First-principles data

formula; space group; theory; average La Bader charge [e]; average Pt Bader charge [e]; average Ga Bader charge [e]; average Al Bader charge [e]
trigonal La2Pt4GaAl; P-3m1, trigonal; r²SCAN; 1.65; -1.42; 0.55; 1.85